First-principles data

In3GaSe4 in R3m, +3% biaxial strain in the (0001) plane by HSE06+D3(BJ) → calculated minimum direct band gap 0.489 eV, ΔE vs. the undeformed cell 13.52 meV per atom, average in-plane normal stress (+ tensile, − compressive) 2.565 GPa
beta-BaHfP$_{2}$O$_{8}$, +1.5% isotropic strain within the (0001) plane by revPBE0 → calculated minimum direct band gap 6.935 eV
Ge$_{5}$S$_{2}$SeTe$_{2}$ in C2/m by SOGGA (remark: doubtful: the gap is so narrow that the bands may be crossed or inverted) → calculated minimum direct band gap 0.118 eV
Ba$_{4}$BiTe$_{2}$Br in I4/mmm by DFT-HSE06 → calculated minimum direct band gap 1.119 eV